r2SCAN+D4 predicts that TaI4Br [C2/m] has an average volume per atom of 39 A^3/atom. DFT-HSE06 gives K2CoFeTe3 [Cm, monoclinic] a calculated min. direct gap of 1.15 eV. DFT-r2SCAN gives Ni9Sn [P-3m1] an average volume per atom of 11 A^3/atom. DFT-r2SCAN gives Na5Sn2 [R-3m, rhombohedral] a ΔE_f of -0.2 eV per atom.